formula  space group  case  functional  remark  formation energy [eV]
AgAu3Cu2Sn2  Pm  neutral tin-site vacancy (8-fold site), 32-atom cell, from the pure elements  DFT (PBEsol)  -  1.33
ZnAl  P4/nmm  neutral aluminum-site vacancy, 32-atom cell, Zn-rich  optB88-vdW  doubtful: it includes the strain energy of another functional's geometry  0.27